{"formula": "an N vacancy near the interface of SiO2 on the polar faces of GaN", "case": "3.9 Å into the GaN from interface 1, the Ga face, (0001), of GaN against SiO2, at a site bonded to 4 Ga", "xc": "r²SCAN", "remark": "one site in one model; one charge is only metastable; not converged with the cell's size; the same calculation in HSE06 missed its lab check", "+3/+1 trap level above the GaN valence band edge [eV]": -0.02}
{"formula": "N vacancy close to the GaN(0001)/Al2O3 interface", "case": "3.5 Å into the GaN from interface 2 (N-face (000-1) GaN against Al2O3), site bonded to 4 Ga", "xc": "HISS", "remark": "one site in one model; a metastable level in HSE06; the same calculation in HSE06 missed its lab check", "+2/+1 trap level above the GaN valence band edge [eV]": 1.03, "+1/0 trap level above the GaN valence band edge [eV]": 3.62, "0/-1 trap level above the GaN valence band edge [eV]": 3.56}
{"formula": "near-interface V_N, Si3N4 on the polar faces of GaN", "case": "6.0 Å into the GaN from interface 2 (N-face (000-1) GaN against Si3N4), site bonded to 4 Ga", "xc": "HISS", "remark": "one site in one model; the same calculation in HSE06 missed its lab check", "+3/+1 trap level above the GaN valence band edge [eV]": 0.72, "+1/0 trap level above the GaN valence band edge [eV]": 3.59, "0/-1 trap level above the GaN valence band edge [eV]": 3.69}